[r2SCAN meta-GGA] amorphous Ga-Zn-O with Ga:Zn = 2:1, 24 Zn atoms, quenched, defect-free, sample ID 6 (remark: not checked against measurements; a learned potential made the glass): mean initial-state Zn 1s binding-energy shift (of the 20 bonded to 4 O, relative to the mean of all) = 0.00 eV, mean initial-state Zn 1s binding-energy shift (of the 3 bonded to 5 O, relative to the mean of all) = 0.04 eV
[r2SCAN meta-GGA] amorphous In-Ga-Zn oxide (In:Ga:Zn = 1:4:1), 12 Zn atoms, defect-free, quenched sample 5 (remark: not checked against measurements; a learned potential made the glass): mean initial-state Zn 1s binding-energy shift (of the 7 bonded to 4 O, relative to the mean of all) = 0.11 eV, mean initial-state Zn 1s binding-energy shift (of the 5 bonded to 5 O, relative to the mean of all) = -0.15 eV